Computed values

ScSiSr (P4/nmm, No. 129) was studied in r²SCAN, where its nearest neighbours (Sc–Si) equals 2.84 Å and its nearest neighbours (Sr–Si) equals 3.38 Å.

Within r2SCAN+rVV10, C8H7CoN3OS2 (P-1, No. 2) is found to have a nearest neighbours (C–H) of 1.08 Å, a nearest neighbours (C–N) of 1.17 Å, a nearest neighbours (O–N) of 1.34 Å, a nearest neighbours (C–C) of 1.38 Å, a nearest neighbours (C–S) of 1.63 Å and a nearest neighbours (Co–N) of 1.99 Å.

Within r2SCAN+rVV10, I3In2Tl (P21/m, No. 11) is found to have a nearest neighbours (In–I) of 3.13 Å and a nearest neighbours (Tl–I) of 3.38 Å.

O12Re2Yb5 (C2/m, No. 12) was studied in r²SCAN, where its nearest neighbours (Re–O) equals 1.90 Å and its nearest neighbours (Yb–O) equals 2.19 Å.

Within r²SCAN, GeMnNiRu (F-43m, No. 216) is found to have a nearest neighbours (Mn–Ni) of 2.56 Å, a nearest neighbours (Mn–Ru) of 2.56 Å and a nearest neighbours (Ni–Ge) of 2.56 Å.

Within r²SCAN, Mg2NiSc2 (I4/mmm, No. 139) is found to have a nearest neighbours (Sc–Ni) of 2.72 Å and a nearest neighbours (Mg–Mg) of 3.11 Å.

Within r²SCAN, GaSc3Zn2 (P-3m1, No. 164) is found to have a nearest neighbours (Sc–Zn) of 2.82 Å and a nearest neighbours (Sc–Ga) of 2.88 Å.

Within r²SCAN, AlIn2Mg (I-4m2, No. 119) is found to have a nearest neighbours (In–Al) of 3.08 Å and a nearest neighbours (Mg–In) of 3.08 Å.

Ag2GaMgSr (Imm2, No. 44) was studied in r²SCAN, where its nearest neighbours (Ag–Ga) equals 2.62 Å, its nearest neighbours (Mg–Ag) equals 2.78 Å and its nearest neighbours (Sr–Ag) equals 3.34 Å.

Within r2SCAN+U, Ba2NiO6Re (Fm-3m, No. 225) is found to have a nearest neighbours (Re–O) of 1.93 Å, a nearest neighbours (Ni–O) of 2.10 Å and a nearest neighbours (Ba–O) of 2.85 Å.

CoNi8Rh4 (C2/m) was studied in r²SCAN, where its nearest neighbours (Co–Rh) equals 2.51 Å, its nearest neighbours (Ni–Ni) equals 2.51 Å and its nearest neighbours (Ni–Rh) equals 2.52 Å.

Ba2Sb6Sn3 (Pnma, No. 62) was studied in r2SCAN+rVV10, where its nearest neighbours (Sn–Sb) equals 2.81 Å, its nearest neighbours (Sb–Sb) equals 2.91 Å and its nearest neighbours (Ba–Sb) equals 3.51 Å.